Simulation summary

When the reaction Sc(Me-amd)* + H* → Sc* + HMe-amd* on Al/Sc-terminated Al3Sc(111) (HMe-amd: N,N'-dimethylacetamidine, Me-amd: N,N'-dimethylacetamidinate) is calculated with RPBE//rev-vdW-DF2 (remark: the saddle is only one stage's, and another may be higher; the barrier may be too low, as DFT didn't follow the whole path; DFT didn't follow the whole path), the activation barrier from the separately adsorbed reactants is 2.51 eV. We ran rev-vdW-DF2 on atomic I adsorbate on the TaSi2(10-12) surface with Si termination (remark: this method missed its lab check; the surface itself rearranges) and found that its adsorption energy (negative if bound) is -2.78 eV and its formation energy (against HI(g) and H2(g)) is -1.65 eV. When Cu on Si's site in Si2N2O (Cmc21) (charge +1, spin 2, about C1 symmetry, nucleus: Si with 1 O at 1.61 Å and 3 N at 1.70 to 1.76 Å, 3.0 Å from the atom with the most spin) is calculated with PBEsol on HSE06 geometries, the net spin on the atom (in its Voronoi cell) is 0.004 electrons. When an O atom (bonded to 3 In; 3.12 Å from the defect) at an O vacancy holding two H (charge 0; as two H on metals; the missing O was bonded to 2 In, 1 Ga and 1 Zn; nearest metals Zn at 2.0 Å, Ga at 2.4 Å, In at 2.5 Å, In at 2.5 Å and Ga at 3.3 Å) in InGaZnO4 (amorphous, low density, 4.75 g/cm³) is calculated with LAK on r2SCAN geometries (remark: such values missed their lab check; a learned potential made the glass), the quadrupole coupling C_Q of ¹⁷O is 4.65 MHz. We ran r2SCAN+rVV10//rev-vdW-DF2 on the dissociation step *BH2OH → *BH2 + *OH on the (321) facet of Mo (remark: not checked against measurements) and found that its reaction energy (each species adsorbed separately) is -1.18 eV. We ran ωB97M-V/SMD//B3LYP-D4 with 12 explicit outer waters and a learned potential's vibrations on the aqueous conversion of [Hf(CO3)(OH)2(H2O)3] (pentagonal bipyramidal, singlet, ligand bound by 2 O) to [Hf(HCO3)(OH)3(H2O)2] (octahedral, singlet, ligand bound by 1 O, protonated at O) (balanced by liquid water; ligand, in any protonation state: carbonate) (remark: not checked against measurements; unsure by about 10 kJ/mol) and found that its standard Gibbs energy change at 25 °C is 18.0 kJ/mol. When an isolated neutral C–Os atom pair (lowest state found, E(AB) − E(A) − E(B)) is calculated with scalar-relativistic Hartree-Fock (remark: not checked against measurements), the interaction energy (0.2 Å apart) is 7202.3 eV, the interaction energy (0.25 Å apart) is 4405.9 eV, the interaction energy (0.3 Å apart) is 2879.3 eV, the interaction energy (0.35 Å apart) is 1942.6 eV, the interaction energy (0.4 Å apart) is 1343.5 eV and the interaction energy (0.45 Å apart) is 954.7 eV. We ran r2SCAN+rVV10 on TiO2 with a rutile-type crystal structure ((100) film strained 25% of the way to the lattice of WO2, space group Pnnm, the ideal rutile cell's axes) (remark: not checked against measurements; undoped rutile TiO2 comes out much too soft) and found that its ionic polarization from formal charges is 0.0 μC/cm².